formula & symmetry & system & method & remark & formation enthalpy [eV] \\
\hline
ZnO & P3m1 & neutral oxygen interstitial, 30-site supercell, μ_O at the O-rich limit & MACE-MPA-0 (machine-learned potential) & - & 1.61 \\
Ti$_6$ZnAs$_2$ & P31m & neutral arsenic vacancy, 54-atom simulation cell, with respect to the elemental phases & PET-MAD-S 1.6 (machine-learned potential) & - & 4.48 \\
Zn$_2$Cr$_3$GaSe$_8$ & R$\bar{3}$m & neutral gallium interstitial, 28-atom simulation cell, with respect to the elemental phases & LDA & not the ground state; doubtful: it includes the strain energy of another functional's geometry & 1.01 \\
ZrTiGe$_4$O$_{12}$ & C2 & neutral lithium interstitial defect, 36-atom simulation cell, with respect to the elemental phases & AM05 & doubtful: it includes the strain energy of another functional's geometry & -1.31 \\
Nb$_2$Pt$_3$S$_6$Se$_4$ & P3m1 & neutral platinum antisite on the sulfur site (site 3 of 6), 45-atom simulation cell, with respect to the elemental phases & optB88-vdW & doubtful: it includes the strain energy of another functional's geometry & 1.12 \\
Hf2SnSe6 & C2/m & neutral Se interstitial, 27-atom cell, from the pure elements & r²SCAN+D3(BJ)-ATM & - & 1.81 \\
SnGeSi$_4$ & P3m1 & neutral silicon vacancy (site 7 of 8), 36-atom simulation cell, with respect to the elemental phases & PET-OMat-S (machine-learned potential) & - & 1.06 \\
Na2AgPO4 & I-42m & neutral Na-on-Ag antisite, 32-atom cell, from the pure elements & r²SCAN & - & -2.99 \\
sylvanite AuAgTe$_4$ & - & neutral silver vacancy, 24-atom simulation cell, with respect to the elemental phases & PBEsol & - & 0.71 \\
Mn$_3$Fe$_8$Si$_5$ & Pm$\bar{3}$m & neutral silicon antisite on the iron site, 32-atom simulation cell, with respect to the elemental phases & PET-OMat-S (machine-learned potential) & - & 1.64 \\
Ti2Ni2Cu2InAl & P-4m2 & neutral Cu-on-Ti antisite (14-fold site), 32-atom cell, from the pure elements & PBEsol & - & 1.39 \\
CaPtPb2O6 & Cmmm & neutral Pb vacancy, 30-atom cell, from the pure elements & vdW-DF2 & doubtful: it includes the strain energy of another functional's geometry & 5.00 \\
BaCaAu$_{10}$ & Pmmm & neutral gold vacancy (site 1 of 5), 24-atom simulation cell, with respect to the elemental phases & HSE06 & doubtful: it includes the strain energy of another functional's geometry & 0.60 \\
Pd$_7$Ag$_5$ & Pmm2 & neutral silver vacancy (next to 5 Ag and 7 Pd), 36-site supercell, μ_Pd at the Pd-rich limit & SOGGA & doubtful: it includes the strain energy of another functional's geometry & 1.79 \\
V$_2$NiCu & P4/mmm & neutral copper antisite on the nickel site, 36-atom simulation cell, with respect to the elemental phases & PBEsol & - & 0.62 \\
Zr$_2$WMoC$_4$ & P2/m & neutral carbon vacancy (next to 1 Mo, 2 W and 3 Zr), 32-atom simulation cell, with respect to the elemental phases & PET-MAD-S 1.6 (machine-learned potential) & - & -0.07 \\
Sr4AuN2I & R-3m & neutral Au-on-I antisite, 32-atom cell, from the pure elements & LDA & doubtful: it includes the strain energy of another functional's geometry & 3.35 \\
Ti$_4$C$_3$O & Cmmm & neutral carbon vacancy (site 1 of 2), 32-atom simulation cell, with respect to the elemental phases & r²SCAN & - & 2.27 \\
Ba$_3$Sc$_2$WO$_9$ & P$\bar{3}$m1 & neutral oxygen vacancy (next to 1 W), 30-atom simulation cell, with respect to the elemental phases & WC & doubtful: it includes the strain energy of another functional's geometry & 6.41 \\
In$_3$Ga$_2$Te$_5$ & C2/m & neutral indium antisite on the tellurium site (site 1 of 3), 30-atom simulation cell, with respect to the elemental phases & r²SCAN & - & 0.62 \\
VP$_2$O$_7$ & P1 & neutral vanadium antisite on the phosphorus site, 40-atom simulation cell, with respect to the elemental phases & HSE06 & - & -0.29 \\
CaAu$_2$GaGe & P4/nmm & neutral gold antisite on the calcium site, 30-atom simulation cell, with respect to the elemental phases & PBEsol & - & 3.44 \\
Ca$_3$ZnAl$_3$Sn$_2$ & P31m & neutral aluminum vacancy, 27-atom simulation cell, with respect to the elemental phases & r²SCAN & doubtful: it includes the strain energy of another functional's geometry & 0.84 \\
TiPdIn & P6$_3$/mmc & neutral palladium antisite on the titanium site, 36-atom simulation cell, with respect to the elemental phases & MACE-MPA-0 (machine-learned potential) & - & -0.30 \\
MgPd$_5$Ga & P4/mmm & neutral palladium vacancy (11-fold site), 28-atom simulation cell, with respect to the elemental phases & HSE06 & doubtful: it includes the strain energy of another functional's geometry & 1.33 \\
SrPd6Sb4 & P-6m2 & neutral Pd-on-Sb antisite (9-fold site), 33-atom cell, from the pure elements & LDA & doubtful: it includes the strain energy of another functional's geometry & 2.31 \\
Ti$_2$ZnO & P2$_1$/m & neutral zinc vacancy, 32-atom simulation cell, with respect to the elemental phases & r²SCAN+D3(BJ)-ATM & - & 2.35 \\
HfNb$_2$B$_4$ & Immm & neutral boron vacancy (3-fold site), 35-atom simulation cell, with respect to the elemental phases & PBEsol & - & 2.88 \\
Yb$_2$MnSe$_4$ & Fd$\bar{3}$m & neutral manganese antisite on the ytterbium site, 28-atom simulation cell, with respect to the elemental phases & PBEsol & doubtful & 2.95 \\
LaScTl2Se4 & P2/m, monoclinic & V_Sc^{×}, relative to the pure elements, supercell of 32 atoms & PBEsol & doubtful: the cell, or its vacuum, may be too small for this result & 6.15 \\
alpha-CaB$_2$H$_8$ & Fddd & neutral hydrogen vacancy (site 1 of 2), 44-atom simulation cell, with respect to the elemental phases & r²SCAN & - & 1.77 \\
Ta5TiC5Si & Cm & neutral C interstitial, 36-atom cell, from the pure elements & HSE06 & doubtful: it includes the strain energy of another functional's geometry & 1.94 \\